First-principles data

Ru3B4 [P63/mmc, hexagonal] | revTPSS | formation enthalpy -0.35 eV/atom
AlFeTi [Cmcm, orthorhombic] | r2SCAN meta-GGA | formation enthalpy -0.34 eV/atom